First-principles data

Formula	Symmetry	Method	Result
orthorhombic intermetallic La2PtAu3	No. 25	DFT (r2SCAN)	resistivity times mean free path along worst axis 19.6 ×10⁻¹⁶ Ω m²
tetragonal Sr2PdO4 (strontium palladium oxide)	No. 139	DFT (r2SCAN)	resistivity times mean free path along worst axis 678 ×10⁻¹⁶ Ω m²
monoclinic Sr6Au2O (strontium gold oxide)	No. 14	DFT (r2SCAN)	resistivity times mean free path along worst axis 47.4 ×10⁻¹⁶ Ω m²
trigonal HfTaSnC (hafnium tantalum tin carbide)	No. 164	DFT (r2SCAN)	resistivity times mean free path along worst axis 47.0 ×10⁻¹⁶ Ω m²
TmPdZn	P-62m	DFT (r2SCAN)	resistivity times mean free path along worst axis 19.8 ×10⁻¹⁶ Ω m²
YMg4Ni	Pmma	DFT (r2SCAN)	resistivity times mean free path along worst axis 33.3 ×10⁻¹⁶ Ω m²
monoclinic Ca3Pu2TaN6 (calcium plutonium tantalum nitride)	No. 12	DFT (r2SCAN)	resistivity times mean free path along worst axis 111 ×10⁻¹⁶ Ω m²; spin polarisation of current 90 %
orthorhombic Ba2SnGe3 (barium tin germanide)	No. 69	DFT (r2SCAN)	resistivity times mean free path along worst axis 41.6 ×10⁻¹⁶ Ω m²
tetragonal intermetallic Pd9Zn2Bi	No. 123	DFT (r2SCAN)	resistivity times mean free path along worst axis 15.2 ×10⁻¹⁶ Ω m²
Ti13Si3	Pmm2	DFT (r2SCAN)	resistivity times mean free path along worst axis 42.1 ×10⁻¹⁶ Ω m²; spin polarisation of current -19 %
Sc8IrPd2	C2/m	DFT (r2SCAN)	resistivity times mean free path along worst axis 45.3 ×10⁻¹⁶ Ω m²
orthorhombic intermetallic DyNiGa	No. 62	DFT (r2SCAN)	resistivity times mean free path along worst axis 24.0 ×10⁻¹⁶ Ω m²
MAX-phase Ti2GaC	-	DFT (r2SCAN)	resistivity times mean free path along worst axis 52.2 ×10⁻¹⁶ Ω m²
tetragonal intermetallic Ba5Sr4	No. 139	DFT (r2SCAN)	resistivity times mean free path along worst axis 67.8 ×10⁻¹⁶ Ω m²; spin polarisation of current 24 %
ScPS	Pnma	DFT (r2SCAN)	resistivity times mean free path along worst axis 589 ×10⁻¹⁶ Ω m²
tetragonal intermetallic NbNiIr2	No. 123	DFT (r2SCAN)	resistivity times mean free path along worst axis 19.9 ×10⁻¹⁶ Ω m²; spin polarisation of current -33 %
monoclinic intermetallic Au11In9	No. 12	DFT (r2SCAN)	resistivity times mean free path along worst axis 18.9 ×10⁻¹⁶ Ω m²
orthorhombic RuPd3As2 (ruthenium palladium arsenide)	No. 72	DFT (r2SCAN)	resistivity times mean free path along worst axis 57.6 ×10⁻¹⁶ Ω m²
tetragonal intermetallic Y4Pd3Al16	No. 123	DFT (r2SCAN)	resistivity times mean free path along worst axis 71.7 ×10⁻¹⁶ Ω m²
tetragonal intermetallic CaAu2Ga6	No. 123	DFT (r2SCAN)	resistivity times mean free path along worst axis 21.3 ×10⁻¹⁶ Ω m²
SrAgSnTe3	P21/m	r2SCAN+rVV10	resistivity times mean free path along worst axis 113 ×10⁻¹⁶ Ω m²
monoclinic intermetallic TiPtZn2	No. 11	DFT (r2SCAN)	resistivity times mean free path along worst axis 25.0 ×10⁻¹⁶ Ω m²
Zr2Cr4Fe3C3	C2/c	DFT (r2SCAN)	resistivity times mean free path along worst axis 31.4 ×10⁻¹⁶ Ω m²; spin polarisation of current 2 %
tetragonal ZrMn4As2 (zirconium manganese arsenide)	No. 136	DFT (r2SCAN)	resistivity times mean free path along worst axis 27.9 ×10⁻¹⁶ Ω m²